MnNi2Zn [Pmmm], +1.5% shear strain between [010] and [100] | r2SCAN+rVV10 | average DOS within approximately ±0.2 eV of the Fermi level 0.358 states/eV per atom | average v_F 5.792 10⁵ m/s | spin polarisation near the Fermi level -0.53 % | largest local spin magnetic moment μ_spin 3.726 μ_B
NbTa₅N₃ [Cm] | GGA-PBE | average DOS within approximately ±0.2 eV of the Fermi level 0.368 states/eV per atom
NiAs-type TiS | GGA-PBEsol | average DOS within approximately ±0.2 eV of the Fermi level 0.555 states/eV per atom
B2 RuNb [Pm-3m] | GGA-PBEsol | average DOS within approximately ±0.2 eV of the Fermi level 1.541 states/eV per atom | average v_F 3.438 10⁵ m/s
layered perovskite Sr2MoO4 [I4/mmm] | RPBE | average DOS within approximately ±0.2 eV of the Fermi level 0.349 states/eV per atom
Nb₂TaN₃ [Amm2] | RPBE (remark: doubtful) | average DOS within approximately ±0.2 eV of the Fermi level 0.080 states/eV per atom
SnIn₃Cu₂Ni₂ [Pmm2] | r²SCAN | average DOS within approximately ±0.2 eV of the Fermi level 0.459 states/eV per atom
SnTiSe₄, sheet | r²SCAN (remark: doubtful) | average DOS within approximately ±0.2 eV of the Fermi level 0.179 states/eV per atom
ordered PtSi₀.₂₅Ge₀.₇₅ [Pm] | WC | average DOS within approximately ±0.2 eV of the Fermi level 0.249 states/eV per atom
SnMgLi₂ [Fm3̄m], with the lattice vectors of Li₂MgPb | PBE+SOC | average DOS within approximately ±0.2 eV of the Fermi level 0.260 states/eV per atom | average v_F 7.552 10⁵ m/s
NiPd₂PtSi₄ [Pm], (001)-plane biaxial strain: +1.5%, cell clamped out of plane | r²SCAN | average DOS within approximately ±0.2 eV of the Fermi level 0.275 states/eV per atom
Sb4N5 [I4/m] | GGA-PBE | average DOS within approximately ±0.2 eV of the Fermi level 0.273 states/eV per atom